Computed values

HfTiSe₄ (P3̄m1, no. 164); LDA; density of states within about 0.4 eV of the Fermi level: 0.256 states/eV per atom
TaWMoP₃ (Cm, no. 8), C atom occupying a P lattice site (C_P) (next to 1 Mo, 3 Ta and 2 W), 5.56% C doping; r2SCAN; density of states within about 0.4 eV of the Fermi level: 0.415 states/eV per atom
Pt₂SSe₃ (P3m1, no. 156), P atom occupying a S lattice site (P_S), 1 of 4 replaced; LDA; density of states within about 0.4 eV of the Fermi level: 0.243 states/eV per atom
HfTi₂N₃ (I4/mmm, no. 139), neutral missing Ti atom (v_Ti), 30-site supercell; PBEsol; density of states within about 0.4 eV of the Fermi level: 0.287 states/eV per atom
NbMoS₄ (Pmn2₁, no. 31); r2SCAN; density of states within about 0.4 eV of the Fermi level: 0.579 states/eV per atom
Ti₃TaAl₈ (Cm, no. 8), neutral H interstitial (Hᵢ), 24-site supercell; PBEsol; density of states within about 0.4 eV of the Fermi level: 0.434 states/eV per atom
HfTiN₂ (C2, no. 5); PBE; density of states within about 0.4 eV of the Fermi level: 0.384 states/eV per atom
LuNi₂B₂C (I4/mmm, no. 139); WC (remark: doubtful); density of states within about 0.4 eV of the Fermi level: 0.408 states/eV per atom
LiMg₂Pt (Fm3̄m, no. 225); PBE; density of states within about 0.4 eV of the Fermi level: 0.343 states/eV per atom
hexagonal close-packed Al, In at a substitutional site (In_Al), 1.39% In doping; r2SCAN (remark: doubtful); density of states within about 0.4 eV of the Fermi level: 0.461 states/eV per atom
CaIn₂Si₂ (P4mm, no. 99), Pb atom occupying an In lattice site (Pb_In) (site 1 of 2), 25% Pb doping; rSCAN; density of states within about 0.4 eV of the Fermi level: 0.174 states/eV per atom
Ti₂TaNi₂Al₁₁ (P4mm, no. 99), neutral missing Al atom (v_Al) (site 7 of 7), 32-site supercell; PBEsol; density of states within about 0.4 eV of the Fermi level: 0.419 states/eV per atom
orthorhombic NiGe, (010)-oriented surface, thickness t = 3.5 Å; revPBE; density of states within about 0.4 eV of the Fermi level: 0.683 states/eV per atom
PtInGa (F4̄3m, no. 216), Al atom occupying a Ga lattice site (Al_Ga), 1 of 8 replaced; PBE; density of states within about 0.4 eV of the Fermi level: 0.450 states/eV per atom
Fe₃Co (P4/mmm, no. 123), Pd atom occupying a Co lattice site (Pd_Co), 25% Pd doping; r2SCAN+rVV10; density of states within about 0.4 eV of the Fermi level: 0.468 states/eV per atom; spin polarisation near the Fermi level: -45.54 %; net spin moment of the cell: 39.05 μB; largest spin moment on one atom: 2.915 μB
SrCu2As2 (I4/mmm), Au substituting for Cu, 1 in 10; r2SCAN; density of states within about 0.4 eV of the Fermi level: 0.326 states/eV per atom
Cr₄MnVO₈ (F4̄3m, no. 216); TPSS (remark: not the ground state; doubtful); density of states within about 0.4 eV of the Fermi level: 0.352 states/eV per atom; spin polarisation near the Fermi level: 62.75 %
Ti5Nb (P6/mmm), Sc substituting for Ti (14-fold site), 1 in 30; PBE; density of states within about 0.4 eV of the Fermi level: 1.310 states/eV per atom
B19 TiPt (Pmma, no. 51), neutral missing Ti atom (v_Ti), 32-site supercell; PBEsol; density of states within about 0.4 eV of the Fermi level: 1.003 states/eV per atom
α-Ti (P6₃/mmc, no. 194), neutral interstitial Ti (Tiᵢ), 36-site supercell; PBE; density of states within about 0.4 eV of the Fermi level: 1.238 states/eV per atom
NbMoTe₄ (P6̄m2, no. 187), neutral H interstitial (Hᵢ), 24-site supercell; r2SCAN; density of states within about 0.4 eV of the Fermi level: 0.304 states/eV per atom
NbWTi₂O₈ (Pm, no. 6); r2SCAN; density of states within about 0.4 eV of the Fermi level: 0.403 states/eV per atom
Sn₄As₃P (Pm3̄m, no. 221), Al atom occupying a Sn lattice site (Al_Sn) (next to 6 As), 1 of 16 replaced; revPBE; density of states within about 0.4 eV of the Fermi level: 0.350 states/eV per atom
Co₂Al₅ (P6₃/mmc, no. 194), neutral interstitial Co (Coᵢ), 28-site supercell; PBEsol; density of states within about 0.4 eV of the Fermi level: 0.389 states/eV per atom
Si₄Ge₃C (P4̄3m, no. 215); LDA; density of states within about 0.4 eV of the Fermi level: 0.099 states/eV per atom
Hf₅Al₂C₃ (R3̄m, no. 166); PBE; density of states within about 0.4 eV of the Fermi level: 0.289 states/eV per atom
RuCoAl₄ (R3̄m, no. 166); PBE; density of states within about 0.4 eV of the Fermi level: 0.509 states/eV per atom
FeCo₄ZnO₈ (R3m, no. 160); PBEsol; density of states within about 0.4 eV of the Fermi level: 0.434 states/eV per atom; spin polarisation near the Fermi level: -78.77 %; largest spin moment on one atom: 2.246 μB; energy of mixing from Fe5ZnO8 and Co5ZnO8 in the F-43m structure: 10.23 meV/atom
marcasite FeTe2 (Pnnm), S substituting for Te, 1 in 16; rSCAN; density of states within about 0.4 eV of the Fermi level: 0.139 states/eV per atom
Ge₂SiC (R3m, no. 160), P atom occupying a Si lattice site (P_Si), 1 of 7 replaced; PBE; density of states within about 0.4 eV of the Fermi level: 0.146 states/eV per atom
A15 V₃Ge, As atom occupying a Ge lattice site (As_Ge), 25% As doping; r2SCAN (remark: doubtful); density of states within about 0.4 eV of the Fermi level: 0.932 states/eV per atom
InAl₃C₃ (P6̄m2, no. 187), neutral missing C atom (v_C) (4-fold site), 28-site supercell; LAK; density of states within about 0.4 eV of the Fermi level: 0.155 states/eV per atom